Computed values

* Cu2Sb-type MnAlGe (space group P4/nmm): DFT-r2SCAN shear modulus 72 GPa, modulus of elasticity in tension 177 GPa
* La2SnS5 (space group Pbam): DFT-r2SCAN shear modulus 38 GPa, modulus of elasticity in tension 97 GPa
* Li4CaEuPb2 (space group P4/mmm): r²SCAN+rVV10 shear modulus 27.6 GPa, modulus of elasticity in tension 65 GPa
* IrO3 (space group R-3c): DFT-r2SCAN shear modulus 103 GPa, modulus of elasticity in tension 244 GPa
* CdFe2O4 spinel ferrite: DFT-r2SCAN shear modulus 48 GPa, modulus of elasticity in tension 131 GPa
* NiNbSe2 (space group P63/mmc): DFT-PBE shear modulus 51 GPa, modulus of elasticity in tension 134 GPa
* ZrBeC (space group P-6m2): DFT-r2SCAN shear modulus 199 GPa, modulus of elasticity in tension 457 GPa
* KZnAs (space group P-6m2): DFT-r2SCAN shear modulus 25 GPa, modulus of elasticity in tension 61 GPa
* CoGeO3(OH) (space group P21), NSP calculation: DFT-r2SCAN shear modulus 154 GPa, modulus of elasticity in tension 377 GPa
* Be3CO2N2 (space group P-4m2): DFT-PBE shear modulus 213 GPa, modulus of elasticity in tension 501 GPa
* ThSe2 (space group Pnma): r²SCAN+rVV10 shear modulus 33 GPa, modulus of elasticity in tension 87 GPa
* Sr2NI (space group R-3m): DFT-r2SCAN shear modulus 28 GPa, modulus of elasticity in tension 70 GPa
* Zr2SiB2 (space group P-6m2): DFT-PBE shear modulus 126 GPa, modulus of elasticity in tension 303 GPa
* MgZrS2 (space group P63/mmc): DFT-r2SCAN shear modulus 75 GPa, modulus of elasticity in tension 183 GPa
* YNiBC (space group P4/nmm): DFT-r2SCAN shear modulus 94 GPa, modulus of elasticity in tension 238 GPa
* TbNiAl (space group P-62m): DFT-r2SCAN shear modulus 33 GPa, modulus of elasticity in tension 90 GPa
* perovskite SrHfS3 (space group Pnma): DFT-r2SCAN shear modulus 43 GPa, modulus of elasticity in tension 110 GPa
* Ge2SiO6 (space group Pmc21): r²SCAN+rVV10 shear modulus 47 GPa
* GdBiS3 (space group R3c): r²SCAN+rVV10 shear modulus 20 GPa, modulus of elasticity in tension 54 GPa
* LiPd5Zn4 (space group P4/mmm): DFT-r2SCAN shear modulus 49 GPa, modulus of elasticity in tension 130 GPa
* B6As3S (space group P-3m1): r²SCAN+rVV10 shear modulus 29.3 GPa, modulus of elasticity in tension 73.4 GPa
* SrRu2Si2 (space group I4/mmm), NSP calculation: DFT-PBE shear modulus 63 GPa, modulus of elasticity in tension 149 GPa
* elpasolite Cs2NaScBr6: DFT-r2SCAN shear modulus 11 GPa, modulus of elasticity in tension 28 GPa
* LaCoRuAs2 (space group Cccm): DFT-r2SCAN shear modulus 50 GPa, modulus of elasticity in tension 131 GPa
* LiBa2CuN2 (space group P42/mnm): DFT-r2SCAN shear modulus 24 GPa, modulus of elasticity in tension 63 GPa
* chalcopyrite BeGeAs2: DFT-r2SCAN shear modulus 58.4 GPa, modulus of elasticity in tension 140 GPa
* NiCd2 (space group P4/mmm): DFT-r2SCAN shear modulus 38 GPa, modulus of elasticity in tension 100 GPa
* ZrAsTe (space group Immm): DFT-r2SCAN shear modulus 51.7 GPa, modulus of elasticity in tension 115 GPa
* CaAuGe (space group P-6m2): DFT-r2SCAN shear modulus 39 GPa, modulus of elasticity in tension 98 GPa
* MnFeAs (space group P-62m): DFT-r2SCAN shear modulus 48 GPa, modulus of elasticity in tension 120 GPa
* ordered Mg0.5Hg1.5Zr (space group P4/mmm): DFT-r2SCAN shear modulus 32 GPa, modulus of elasticity in tension 85 GPa
* LiAlO2 (space group C2/m): DFT-r2SCAN shear modulus 133 GPa, modulus of elasticity in tension 320 GPa